DFT results

Calculations on the reaction MoCl5* + SiI3* → MoCl4* + SiClI3* on Si-terminated hexagonal MoSi2(10-11) with harmonic transition-state theory on RPBE//rev-vdW-DF2 (remark: the surface itself rearranges; the path may rise further; a much lower path may exist; only an estimate, as no saddle converged) yield a log10 of the backward rate constant in s⁻¹ (300 °C, per site at unit coverages) of 0.8. With r2SCAN ΔSCF on r2SCAN+rVV10 geometries, we obtain for a surface Ir atom (bonded to 9 Ir, and to O of the adsorbate; 0.1 Å above the adsorbate-free surface's top heavy atom; one of 3 alike) beside intact adsorbed Ti(OMe)4 on pristine iridium (111) substrate (areal coverage of 0.98 per square nanometer) (remark: its lab check passed, but had no case like this) a core-level Ir 4f7/2 binding energy (from the Fermi level, calibrated to one measured line) of 60.70 eV, a core-level Ir 4f7/2 binding-energy shift (relative to the substrate's own line) of -0.11 eV, an initial-state part of the Ir 4f7/2 shift (relative to the substrate's own line) of -0.14 eV and a final-state (screening) part of the Ir 4f7/2 shift (relative to the substrate's own line) of 0.03 eV. With LDA on r2SCAN+rVV10 geometries, we obtain for a shorted Hf₀.₅Zr₀.₅O₂-based FeCAP (Pca21 phase, (111) orientation) with Pt(111) electrodes (6 cation planes thick, ordered alloy, fcc Pt strained to fit the film, abrupt single-domain model, polarization counted from cubic fluorite, with 1/2 O removed for each outermost cation at its top interface, polarized away from the top interface) (remark: not checked against measurements; an electrode reconstructed in the reference capacitor; includes any change in the interface's reconstruction) an energy change from the stoichiometric interface (relative to O2 at 0 K, uncorrected) of 2.71 eV per O removed. Calculations on the point defect Nb_Sc in ScAl in Pm3̄m with r²SCAN (remark: not checked against measurements) yield a solution energy (against bulk Nb and bulk Sc) of 1.08 eV. Calculations on Pd_6/ML-MoSe₂ (ML = monolayer) (lowest-lying isomer found, unreacted with the support) with PBEsol (remark: the same calculation in r2SCAN+rVV10 missed its lab check) yield a binding energy per atom against isolated adatoms (positive if bound) of 0.31 eV, an energy to detach one atom as an isolated adatom of 0.43 eV, an energy per atom relative to the bulk metal of 1.54 eV, a binding energy per atom against free atoms (positive if bound) of 2.90 eV, an energy to split into adsorbed clusters of 4 and 2 atoms of 0.82 eV and an energy to split into adsorbed clusters of 3 and 3 atoms of 0.92 eV. Calculations on layered hexagonal (held flat) AlN with Y on 8.33% of the cation sites (clamped to the wurtzite phase's (0001) plane at 0% biaxial strain, one quasi-random Al44Y4N48 cell) with HSE06 on r2SCAN+rVV10 geometries (remark: not checked against measurements) yield an energy relative to the wurtzite film of 401.5 meV per formula unit. With r2SCAN molecular dynamics, we obtain for one impact of a neutral 50 eV Ar atom on rearranged form of amorphous SiO2 with F (incident at 30° from the normal, on a line that passes 1.24 Å from O 2.6 Å below the top and 1.90 Å from Si 4.0 Å below the top, slab at 0 K) (remark: not checked against measurements; the slab is thin for this impact; one trajectory, not a mean; a learned potential made the glass) a number of the slab's bonds left broken of 0.00. Calculations on the reaction SiH3F* → SiH3* + F* on Co/Si-terminated CoSi2(110) with harmonic transition-state theory on r2SCAN+rVV10//rev-vdW-DF2 (remark: the same calculation in rev-vdW-DF2 missed its lab check on barriers; it probably has a faster way to split; only an estimate, as no saddle converged; a reactant or product has no intact minimum) yield a log10 of the backward rate constant in s⁻¹ (300 °C, per site at unit coverages) of 3.9.